With transition-state theory on rev-vdW-DF2//r2SCAN+rVV10, we obtain for the reaction N-H* + Si(OMe)4 → N-Si(OMe)3* + MeOH (first ligand exchange) on β-Si3N4(0001) functionalized with 6.0 NH2 and 6.0 NH per square nanometer (1.50 nm² supercell) (remark: r2SCAN+rVV10 missed its lab check on barriers; a higher saddle may lie on the way) a log10(k/s⁻¹) from the adsorbed state at 100 °C of 0.1, a log10(k/s⁻¹) from the adsorbed state at 200 °C of 2.7, a log10(k/s⁻¹) from the adsorbed state at 300 °C of 4.3 and a log10(k/s⁻¹) from the adsorbed state at 400 °C of 5.5.
Calculations on the reaction C2H5* + H* → C2H6(g) (recombinative desorption) at two bonded surface atoms (In-C2H5 and N-H) on otherwise uncovered (10-10) surface of InN (1.61 nm² surface cell) with transition-state theory on rev-vdW-DF2//r2SCAN+rVV10 (remark: r2SCAN+rVV10 missed its lab check on barriers) yield a lg(k/s⁻¹) at 400 °C of -3.1, a lg(k/s⁻¹) at 550 °C of -0.1 and a lg(k/s⁻¹) at 700 °C of 2.0.
Calculations on the reaction O-TiCl3* + H2O → O-TiCl2(OH)* + HCl (co-reactant's ligand exchange; following O-H* + TiCl4 → O-TiCl3* + HCl; the grafted Ti is bonded to one O and two OH of the surface) on hydroxylated α-Al2O3(0001) surface bearing 15.3 bridging OH per nm² (1.37 nm² supercell) with transition-state theory on rev-vdW-DF2//r2SCAN+rVV10 (remark: r2SCAN+rVV10 missed its lab check on barriers; the products lie above the transition state) yield a log10(k/s⁻¹) from the adsorbed state at 300 °C of 4.7 and a log10(k/s⁻¹) from the adsorbed state at 400 °C of 5.8.
With transition-state theory on RPBE//r2SCAN+rVV10, we obtain for the reaction O-GeH3* + H2O → O-GeH2(OH)* + H2 (co-reactant's ligand exchange; following O-H* + Ge2H6 → O-GeH3* + GeH4; the grafted Ge is bonded to one O of the surface; GeH3 = germyl) on (101) face of α-cristobalite (SiO2) bearing 4.9 single silanols (≡Si–OH) per square nanometre (1.63 nm² supercell) (remark: r2SCAN+rVV10 missed its lab check on barriers) a log10(k/s⁻¹) from the adsorbed state at 300 °C of -5.0 and a log10(k/s⁻¹) from the adsorbed state at 400 °C of -2.8.
Calculations on the reaction O-H* + NiCp2 → O-Ni(C5H5)* + CpH (first ligand exchange) on m-HfO2(-111) surface with mixed hydroxylation, 2.3 bridging and 2.3 terminal OH per nm² (1.31 nm² surface cell) with transition-state theory on rev-vdW-DF2//r2SCAN+rVV10 (remark: r2SCAN+rVV10 missed its lab check on barriers; a higher saddle may lie on the way; a spin crossing wasn't calculated; the saddle may be that of another motion) yield a decadic logarithm of the kinetic constant in 1/s for an intermediate crossing the barrier at 100 °C of 1.3, a decadic logarithm of the kinetic constant in 1/s for an intermediate crossing the barrier at 200 °C of 4.0, a decadic logarithm of the kinetic constant in 1/s for an intermediate crossing the barrier at 300 °C of 5.7 and a decadic logarithm of the kinetic constant in 1/s for an intermediate crossing the barrier at 400 °C of 6.9.
Calculations on the reaction O-GaEt2* + N2O → O-GaEt(OEt)* + N2 (oxidant's insertion; following O-H* + GaEt3 → O-GaEt2* + C2H6; the grafted Ga is bonded to one O and one OH of the surface) on hydroxylated β-Ga2O3(010), with 5.8 terminal OH and 5.8 bridging OH per nm² (1.37 nm² cell) with transition-state theory on ωB97M-V//r2SCAN+rVV10 (remark: not checked against measurements) yield a log10(k/s⁻¹) from the adsorbed state at 300 °C of -8.4 and a log10(k/s⁻¹) from the adsorbed state at 400 °C of -5.3.
Calculations on the reaction SiH3(g) + H* → SiH4(g) (abstraction by a radical) at a surface Si atom that is rebonded to a step on H-covered Si(001)-2×1 with rebonded SB steps (4.73 nm² surface cell) with transition-state theory on HSE06-D3(BJ)//r2SCAN+rVV10 with a CCSD(T) cluster correction (remark: r2SCAN+rVV10 missed its lab check on barriers; a barrierless path may exist; the surface has already gained unpaired spins) yield a log10(k/s⁻¹) from the adsorbed state at 400 °C of 11.1 and a log10(k/s⁻¹) from the adsorbed state at 600 °C of 12.0.
Calculations on the ligand transfer F* + Si(CH3)4 → CH3* + SiF(CH3)3, which hands CH3 to a top Hf atom (originally bonded to 6 F) on glassy HfOF2 (1.39 nm² surface cell) with transition-state theory on HSE06-D3(BJ)//r2SCAN+rVV10 (remark: r2SCAN+rVV10 missed its lab check on barriers; a higher saddle may lie on the way; one site of one small amorphous model; the barrier may be largely the molecule's release from another site) yield a log10(k/s⁻¹) from the adsorbed state at 150 °C of -13.3, a log10(k/s⁻¹) from the adsorbed state at 250 °C of -8.5 and a log10(k/s⁻¹) from the adsorbed state at 350 °C of -5.2.
With transition-state theory on ωB97M-V//r2SCAN+rVV10, we obtain for the reaction OH* + MeOH → OMe* + H2O (surface group's replacement) on hydroxylated bixbyite In2O3(111) surface with a bridging OH density of 3.4 nm⁻² (1.78 nm² surface cell) (remark: not checked against measurements; the barrier may be largely the molecule's release from another site; the products lie above the transition state) a log10(k/s⁻¹) from the adsorbed state at 100 °C of 6.1, a log10(k/s⁻¹) from the adsorbed state at 200 °C of 7.5, a log10(k/s⁻¹) from the adsorbed state at 300 °C of 8.4 and a log10(k/s⁻¹) from the adsorbed state at 400 °C of 9.1.
With transition-state theory on rev-vdW-DF2//r2SCAN+rVV10, we obtain for the etch step *ReF4 + *F → ReF5(g) (the Re is an adatom, and takes F from the terrace) on Re(0001) with 8.6×10¹⁴ F/cm² on its terrace (1.05 nm² surface cell) (remark: not checked against measurements; the products lie above the transition state; the reference surface relaxed to a lower form; the surface rearranged as it relaxed) a log10[k(25 °C)/s⁻¹] for crossing the barrier of 2.8, a log10[k(250 °C)/s⁻¹] for crossing the barrier of 6.8 and a log10[k(600 °C)/s⁻¹] for crossing the barrier of 8.9.
Calculations on the etch step *WO + *F → WOF(g) (the W is an adatom, and takes F from the terrace) on W(110) with 0.9×10¹⁴ F/cm² on its terrace (1.13 nm² surface cell) with transition-state theory on r2SCAN+rVV10 (remark: not checked against measurements; a higher saddle may lie on the way; the products lie above the transition state; the saddle may be that of another motion) yield a log10[k(25 °C)/s⁻¹] for crossing the barrier of 7.7, a log10[k(250 °C)/s⁻¹] for crossing the barrier of 9.9 and a log10[k(600 °C)/s⁻¹] for crossing the barrier of 11.0.
Calculations on the reaction SiCl3* → SiCl2* + Cl* (decomposition of an adsorbed fragment; the group's Cl moves to a surface Ge atom that is bonded to its site, and its Si atom bonds to a surface Ge atom that is bonded to its site) at neighbouring atoms of two dimers in one row (Ge-SiCl3 and Ge-Cl) on otherwise clean Ge(001)-2×1 (2.56 nm² cell) with transition-state theory on r2SCAN+rVV10 (remark: this method missed its lab check on barriers; a state with two lone dangling bonds may have a lower, spin-polarized form) yield a lg(k/s⁻¹) at 300 °C of 3.8, a lg(k/s⁻¹) at 400 °C of 5.1 and a lg(k/s⁻¹) at 500 °C of 6.1.